DFT results

r2SCAN run on Fe3NiPt12 (P4/mmm, no. 123) finished: EFG V_zz (Ni) = -9.78 ×10²¹ V/m², quadrupole asymmetry parameter for nickel = 0.00, absolute value of eQV_zz/h at the nickel nucleus = 38.3 MHz, frequency of the uppermost Ni NQR line = 19.1 MHz
r2SCAN run on FeNi9Ge2 (P4/mmm, no. 123) finished: EFG V_zz (Fe) = 1.19 ×10²¹ V/m², quadrupole asymmetry parameter for iron = 0.00, EFG V_zz (Ge) = 0.64 ×10²¹ V/m², quadrupole asymmetry parameter for germanium = 0.00, absolute value of eQV_zz/h at the germanium nucleus = 3.04 MHz, frequency of the uppermost Ge NQR line = 0.507 MHz
r2SCAN run on elpasolite K2NaAlF6 finished: EFG V_zz (K) = 0.00 ×10²¹ V/m², EFG V_zz (Na) = 0.00 ×10²¹ V/m², EFG V_zz (Al) = 0.00 ×10²¹ V/m², EFG V_zz (F) = 5.84 ×10²¹ V/m², quadrupole asymmetry parameter for fluorine = 0.00
r2SCAN+U run on LuYCr2O8 (F222, no. 22) finished: EFG V_zz (Lu) = 6.27 ×10²¹ V/m², quadrupole asymmetry parameter for lutetium = 0.43, absolute value of eQV_zz/h at the lutetium nucleus = 529 MHz, frequency of the uppermost Lu NQR line = 111 MHz, EFG V_zz (Y) = 3.73 ×10²¹ V/m², quadrupole asymmetry parameter for yttrium = 0.50
r2SCAN+rVV10 run on Tm2NCl3 (C2/m) finished: EFG V_zz (N) = 1.75 ×10²¹ V/m², quadrupole asymmetry parameter for nitrogen = 0.38, absolute value of eQV_zz/h at the nitrogen nucleus = 0.867 MHz, frequency of the uppermost N NQR line = 0.733 MHz
r2SCAN run on Sr2RhTaO6 (I4/m, no. 87) finished: EFG V_zz (Ta) = 1.94 ×10²¹ V/m², quadrupole asymmetry parameter for tantalum = 0.00, absolute value of eQV_zz/h at the tantalum nucleus = 148 MHz, frequency of the uppermost Ta NQR line = 31.8 MHz
r2SCAN run on LaScNi4Ga2 (P-6m2) finished: EFG V_zz (La) = -15.3 ×10²¹ V/m², quadrupole asymmetry parameter for lanthanum = 0.00, absolute value of eQV_zz/h at the lanthanum nucleus = 76.2 MHz, frequency of the uppermost La NQR line = 16.3 MHz, EFG V_zz (Sc) = -2.04 ×10²¹ V/m², quadrupole asymmetry parameter for scandium = 0.00
r2SCAN run on La5Ta2O12 (C2/m, no. 12) finished: EFG V_zz (Ta) = -22.3 ×10²¹ V/m², quadrupole asymmetry parameter for tantalum = 0.41, absolute value of eQV_zz/h at the tantalum nucleus = 1712 MHz, frequency of the uppermost Ta NQR line = 361 MHz
r2SCAN run on C15 CaIr2 finished: EFG V_zz (Ca) = 0.00 ×10²¹ V/m²
r2SCAN run on MgCd2RuO6 (P21/c, no. 14) finished: EFG V_zz (Mg) = 0.29 ×10²¹ V/m², quadrupole asymmetry parameter for magnesium = 0.55, absolute value of eQV_zz/h at the magnesium nucleus = 1.38 MHz, frequency of the uppermost Mg NQR line = 0.393 MHz, EFG V_zz (Cd) = -6.24 ×10²¹ V/m², quadrupole asymmetry parameter for cadmium = 0.21
r2SCAN run on MnAmSe3 (Cmcm, no. 63) finished: EFG V_zz (Mn) = 0.89 ×10²¹ V/m², quadrupole asymmetry parameter for manganese = 0.21, absolute value of eQV_zz/h at the manganese nucleus = 7.08 MHz, frequency of the uppermost Mn NQR line = 2.11 MHz
r2SCAN run on LaInO3 (R-3c) finished: EFG V_zz (La) = 20.7 ×10²¹ V/m², quadrupole asymmetry parameter for lanthanum = 0.00, absolute value of eQV_zz/h at the lanthanum nucleus = 103 MHz, frequency of the uppermost La NQR line = 22.1 MHz, EFG V_zz (In) = 3.07 ×10²¹ V/m², quadrupole asymmetry parameter for indium = 0.00
r2SCAN+rVV10 run on Sr2Rh3AgBi4 (P-4m2, no. 115) finished: EFG V_zz (Sr) = -1.15 ×10²¹ V/m², quadrupole asymmetry parameter for strontium = 0.38, absolute value of eQV_zz/h at the strontium nucleus = 8.49 MHz, frequency of the uppermost Sr NQR line = 1.40 MHz, EFG V_zz (Ag) = 2.08 ×10²¹ V/m², quadrupole asymmetry parameter for silver = 0.00
r2SCAN run on CaPbGa4O8 (Imm2, no. 44) finished: EFG V_zz (Ga) = -1.98 ×10²¹ V/m², quadrupole asymmetry parameter for gallium = 0.49, absolute value of eQV_zz/h at the gallium nucleus = 8.18 MHz, frequency of the uppermost Ga NQR line = 4.25 MHz
r2SCAN+U run on LiLa4NiO8 (Cmmm, no. 65) finished: EFG V_zz (Li) = 0.127 ×10²¹ V/m², quadrupole asymmetry parameter for lithium = 0.02, absolute value of eQV_zz/h at the lithium nucleus = 0.123 MHz, frequency of the uppermost Li NQR line = 0.061 MHz, EFG V_zz (Ni) = 2.95 ×10²¹ V/m², quadrupole asymmetry parameter for nickel = 0.05
r2SCAN run on ordered SrMg1.5Cd0.5 (R-3m, no. 166) finished: EFG V_zz (Sr) = -0.97 ×10²¹ V/m², quadrupole asymmetry parameter for strontium = 0.00, absolute value of eQV_zz/h at the strontium nucleus = 7.13 MHz, frequency of the uppermost Sr NQR line = 1.19 MHz, EFG V_zz (Mg) = -0.16 ×10²¹ V/m², quadrupole asymmetry parameter for magnesium = 0.88